SiBr4 + SiH2Cl2 → SiHCl2SiBr3 + HBr (silylation, gas phase) by ωB97X-D3(BJ) -> entropy of activation at 298 K with respect to the free reactants (singlet channel, 1 bar standard state) -152.2 J/(mol K), ZPVE term in the enthalpy barrier for the singlet channel with respect to infinitely separated reactants -5.1 kJ mol⁻¹
gas-phase abstraction Mo((CH3)3CN)2Cl2 + SiCl3 → Mo((CH3)3CN)2Cl + SiCl4 by ωB97X-D3(BJ) -> activation entropy at 298 K and 1 bar relative to the separated reactants on the doublet surface -189.8 J/(mol K), ΔE_ZPE (doublet TS minus separated reactants) 2.1 kJ mol⁻¹
protonolysis reaction AlH(CH3)2(g) + H2(g) → AlH2(CH3)(g) + CH4(g) by ωB97X-D3(BJ) -> entropy of activation at 298 K with respect to the free reactants (singlet channel, 1 bar standard state) -121.4 J/(mol K), ZPVE term in the enthalpy barrier for the singlet channel with respect to infinitely separated reactants 14.8 kJ mol⁻¹
MoO(CH3)2Cl2 + Al(CH3)3 → MoO(CH3)3Cl + Al(CH3)2Cl (gas-phase ligand exchange) by ωB97X-D3(BJ) (ωB97X-V for some structures) -> entropy of activation at 298 K with respect to the free reactants (singlet channel, 1 bar standard state) -205.2 J/(mol K), ZPVE term in the enthalpy barrier for the singlet channel with respect to infinitely separated reactants 7.3 kJ mol⁻¹
the gas-phase protolysis Mo(OH)Cl4 + H2O → Mo(OH)2Cl3 + HCl by ωB97X-D3(BJ) -> activation entropy at 298 K and 1 bar relative to the separated reactants on the doublet surface -161.2 J/(mol K), ΔE_ZPE (doublet TS minus separated reactants) -1.9 kJ mol⁻¹
the gas-phase abstraction TaF5 + GeH3 → TaF4 + GeH3F by ωB97X-D3(BJ) -> activation entropy at 298 K and 1 bar relative to the separated reactants on the doublet surface -144.3 J/(mol K), ΔE_ZPE (doublet TS minus separated reactants) 7.1 kJ mol⁻¹
protonolysis reaction Mo(CH3O)2Cl3(g) + CH3OH(g) → Mo(CH3O)3Cl2(g) + HCl(g) by ωB97X-D3(BJ) -> activation entropy at 298 K and 1 bar relative to the separated reactants on the doublet surface -175.6 J/(mol K), ΔE_ZPE (doublet TS minus separated reactants) -4.4 kJ mol⁻¹
the gas-phase ligand exchange SiCl(CH3)3 + GeH4 → SiH(CH3)3 + GeH3Cl by ωB97X-D3(BJ) -> entropy of activation at 298 K with respect to the free reactants (singlet channel, 1 bar standard state) -135.9 J/(mol K), ZPVE term in the enthalpy barrier for the singlet channel with respect to infinitely separated reactants 6.3 kJ mol⁻¹
the gas-phase protolysis InF3 + CH3SH → In(CH3S)F2 + HF by ωB97X-D3(BJ) -> entropy of activation at 298 K with respect to the free reactants (singlet channel, 1 bar standard state) -154.3 J/(mol K), ZPVE term in the enthalpy barrier for the singlet channel with respect to infinitely separated reactants -1.5 kJ mol⁻¹
protonolysis reaction HfCl3F(g) + HCl(g) → HfCl4(g) + HF(g) by ωB97X-D3(BJ) -> entropy of activation at 298 K with respect to the free reactants (singlet channel, 1 bar standard state) -142.3 J/(mol K), ZPVE term in the enthalpy barrier for the singlet channel with respect to infinitely separated reactants 0.9 kJ mol⁻¹
the gas-phase protolysis Hf(CH3O)4 + HI → Hf(CH3O)3I + CH3OH by ωB97X-D3(BJ) -> entropy of activation at 298 K with respect to the free reactants (singlet channel, 1 bar standard state) -145.1 J/(mol K), ZPVE term in the enthalpy barrier for the singlet channel with respect to infinitely separated reactants 4.6 kJ mol⁻¹
protonolysis reaction IrCl(CO)3(g) + HI(g) → IrI(CO)3(g) + HCl(g) by ωB97X-D3(BJ) -> entropy of activation at 298 K with respect to the free reactants (singlet channel, 1 bar standard state) -148.6 J/(mol K), ZPVE term in the enthalpy barrier for the singlet channel with respect to infinitely separated reactants -2.2 kJ mol⁻¹
gas-phase reaction of ZrCl4 with (CH3)3CNH2 to form Zr((CH3)3CNH)Cl3 by proton transfer and HCl elimination by ωB97X-D3(BJ) -> entropy of activation at 298 K with respect to the free reactants (singlet channel, 1 bar standard state) -147.0 J/(mol K), ZPVE term in the enthalpy barrier for the singlet channel with respect to infinitely separated reactants -10.8 kJ mol⁻¹
gas-phase exchange reaction Hf(N(CH3)2)4 + SiCl4 → Hf(N(CH3)2)3Cl + SiCl3N(CH3)2 by ωB97X-D3(BJ) -> entropy of activation at 298 K with respect to the free reactants (singlet channel, 1 bar standard state) -236.2 J/(mol K), ZPVE term in the enthalpy barrier for the singlet channel with respect to infinitely separated reactants 15.9 kJ mol⁻¹
gas-phase oxidative addition TaHCp2 + NH3 → TaH2(NH2)Cp2 by ωB97X-D3(BJ) -> entropy of activation at 298 K with respect to the free reactants (singlet channel, 1 bar standard state) -160.5 J/(mol K), ZPVE term in the enthalpy barrier for the singlet channel with respect to infinitely separated reactants -0.9 kJ mol⁻¹
Al(CH3)2Cl + GeH4 → AlH(CH3)Cl + GeH3CH3 (gas-phase ligand exchange) by ωB97X-D3(BJ) -> entropy of activation at 298 K with respect to the free reactants (singlet channel, 1 bar standard state) -159.7 J/(mol K), ZPVE term in the enthalpy barrier for the singlet channel with respect to infinitely separated reactants 10.4 kJ mol⁻¹
GeCl3CH2CH3 + Zn(C2H5)2 → GeCl2(CH2CH3)2 + Zn(C2H5)Cl (gas-phase ligand exchange) by ωB97X-D3(BJ) -> entropy of activation at 298 K with respect to the free reactants (singlet channel, 1 bar standard state) -204.7 J/(mol K), ZPVE term in the enthalpy barrier for the singlet channel with respect to infinitely separated reactants 4.5 kJ mol⁻¹
gas-phase reaction AlMe2(StBu) → AlMe2(SH) + Me2C=CH2 by PBE0-D3(BJ) (remark: not checked against measurements) -> activation entropy ΔS‡ at T = 298 K and p = 1 bar for a single step 31 J/(mol K)
the gas-phase silylation WBr5 + SiH2Cl2 → W(SiHCl2)Br4 + HBr by ωB97X-D3(BJ) -> activation entropy at 298 K and 1 bar relative to the separated reactants on the doublet surface -169.6 J/(mol K), ΔE_ZPE (doublet TS minus separated reactants) -5.8 kJ mol⁻¹
the gas-phase protolysis SiI(CH3)3 + HI → SiI2(CH3)2 + CH4 by ωB97X-D3(BJ) -> entropy of activation at 298 K with respect to the free reactants (singlet channel, 1 bar standard state) -145.6 J/(mol K), ZPVE term in the enthalpy barrier for the singlet channel with respect to infinitely separated reactants 8.9 kJ mol⁻¹
gas-phase ligand exchange MoOCl4 + Al(N(CH3)2)3 → MoO(N(CH3)2)Cl3 + Al(N(CH3)2)2Cl by ωB97X-D3(BJ) (ωB97X-V for some structures) -> entropy of activation at 298 K with respect to the free reactants (singlet channel, 1 bar standard state) -211.2 J/(mol K), ZPVE term in the enthalpy barrier for the singlet channel with respect to infinitely separated reactants 5.6 kJ mol⁻¹
the gas-phase protolysis MoCp2Cl2 + HCOOH → Mo(HCOO)Cp2Cl + HCl by ωB97X-D3(BJ) (remark: spin-contaminated) -> entropy of activation at 298 K with respect to the free reactants (singlet channel, 1 bar standard state) -168.0 J/(mol K), ZPVE term in the enthalpy barrier for the singlet channel with respect to infinitely separated reactants -1.5 kJ mol⁻¹
gas-phase silylation Co(tmeda)Cl2 + SiHCl3 → Co(SiCl3)(tmeda)Cl + HCl, tmeda: tetramethylethylenediamine by ωB97X-D3(BJ) -> quartet-path activation entropy (298 K, 1 bar) relative to the isolated reactants -176.2 J/(mol K), zero-point part of the activation enthalpy, quartet route, from infinitely separated reactants -4.0 kJ mol⁻¹
gas-phase protolysis Rh(EtCp)(cod) + CH3OH → Rh(CH3O)(cod) + EtCpH, EtCpH: 1-ethylcyclopentadiene, cod: 1,5-cyclooctadiene by ωB97X-D3(BJ) -> entropy of activation at 298 K with respect to the free reactants (singlet channel, 1 bar standard state) -172.8 J/(mol K), ZPVE term in the enthalpy barrier for the singlet channel with respect to infinitely separated reactants -6.7 kJ mol⁻¹